Formula	Case	Theory	Remark	Bader charge of that O [e]
interstitial O in a non-crystalline In-Ga-Zn mixed oxide (In:Ga:Zn = 2:1:2 by moles of metal)	total charge -1, r(O–Zn) = 1.96 Å, r(O–In) = 2.13 Å and 2.18 Å	r2SCAN	a learned potential made the glass	-1.04